DFT results

Holes in MgIn2O4 (space group P4122) was studied in r2SCAN+SOC, where its peak thermoelectric power factor per relaxation time at 300 K equals 20 ×10¹⁰ W/(m K² s), its peak thermoelectric power factor per relaxation time at 600 K equals 26 ×10¹⁰ W/(m K² s) and its peak thermoelectric power factor per relaxation time at 900 K equals 26 ×10¹⁰ W/(m K² s).
Holes in In2O(PO4) (space group P-1) was studied in HSE06+SOC, where its peak thermoelectric power factor per relaxation time at 300 K equals 11 ×10¹⁰ W/(m K² s), its peak thermoelectric power factor per relaxation time at 600 K equals 17 ×10¹⁰ W/(m K² s) and its peak thermoelectric power factor per relaxation time at 900 K equals 19 ×10¹⁰ W/(m K² s).
Holes in barium dititanate (BaTi2O5) (space group C2/m) was studied in HSE06+SOC, where its peak thermoelectric power factor per relaxation time at 300 K equals 5.6 ×10¹⁰ W/(m K² s), its peak thermoelectric power factor per relaxation time at 600 K equals 8.3 ×10¹⁰ W/(m K² s) and its peak thermoelectric power factor per relaxation time at 900 K equals 12 ×10¹⁰ W/(m K² s).
Within r2SCAN+SOC, electrons in CaSn2O5 (space group Cmcm) is found to have a peak thermoelectric power factor per relaxation time at 300 K of 2.3 ×10¹⁰ W/(m K² s), a peak thermoelectric power factor per relaxation time at 600 K of 6.3 ×10¹⁰ W/(m K² s) and a peak thermoelectric power factor per relaxation time at 900 K of 11 ×10¹⁰ W/(m K² s).
Within HSE06+SOC, electrons in Lu2SiO5 (space group P21/c) is found to have a peak thermoelectric power factor per relaxation time at 300 K of 2.8 ×10¹⁰ W/(m K² s), a peak thermoelectric power factor per relaxation time at 600 K of 7.5 ×10¹⁰ W/(m K² s) and a peak thermoelectric power factor per relaxation time at 900 K of 13 ×10¹⁰ W/(m K² s).
Electrons in bismuth copper oxytelluride (BiCuOTe) (space group P4/nmm) was studied in HSE06+SOC, where its largest ratio of power factor to scattering time at 300 K with a thermopower of at least 100 μV/K in magnitude equals 13 ×10¹⁰ W/(m K² s).
Within HSE06+SOC, electrons in Ti2Sn3O10 (space group Cmm2) is found to have a peak thermoelectric power factor per relaxation time at 300 K of 3.0 ×10¹⁰ W/(m K² s), a peak thermoelectric power factor per relaxation time at 600 K of 5.9 ×10¹⁰ W/(m K² s) and a peak thermoelectric power factor per relaxation time at 900 K of 8.9 ×10¹⁰ W/(m K² s).
Within r2SCAN+SOC, electrons in BiScS3 (space group R3c) (remark: The undoped crystal's own electrons and holes change the coefficient by 10 μV/K or more up to 10¹⁸ per cm³ at 900 K, and the second set's often at heavier doping and lower temperature too. Those values hang on the gap, and on giving electrons and holes the same relaxation time. r2SCAN usually makes a gap too narrow. HSE06 gives these bands a gap of 1.61 eV) is found to have a peak thermoelectric power factor per relaxation time at 300 K of 5.4 ×10¹⁰ W/(m K² s), a peak thermoelectric power factor per relaxation time at 600 K of 13 ×10¹⁰ W/(m K² s) and a peak thermoelectric power factor per relaxation time at 900 K of 18 ×10¹⁰ W/(m K² s).
Holes in Zn3BeS4 (space group R3m) was studied in r2SCAN+SOC, where its largest ratio of power factor to scattering time at 600 K with a thermopower of at least 100 μV/K in magnitude equals 20 ×10¹⁰ W/(m K² s).
Within HSE06+SOC, holes in Sr2Ca2Bi2O (space group I4/mmm) is found to have a peak thermoelectric power factor per relaxation time at 300 K of 4.9 ×10¹⁰ W/(m K² s), a peak thermoelectric power factor per relaxation time at 600 K of 13 ×10¹⁰ W/(m K² s) and a peak thermoelectric power factor per relaxation time at 900 K of 20 ×10¹⁰ W/(m K² s).
Electrons in Ba3Si2As4 (space group C2/c) was studied in HSE06+SOC, where its peak thermoelectric power factor per relaxation time at 300 K equals 8.7 ×10¹⁰ W/(m K² s), its peak thermoelectric power factor per relaxation time at 600 K equals 24 ×10¹⁰ W/(m K² s) and its peak thermoelectric power factor per relaxation time at 900 K equals 37 ×10¹⁰ W/(m K² s).
Within HSE06+SOC, holes in palmierite-type strontium orthovanadate is found to have a peak thermoelectric power factor per relaxation time at 300 K of 29 ×10¹⁰ W/(m K² s), a peak thermoelectric power factor per relaxation time at 600 K of 42 ×10¹⁰ W/(m K² s) and a peak thermoelectric power factor per relaxation time at 900 K of 43 ×10¹⁰ W/(m K² s).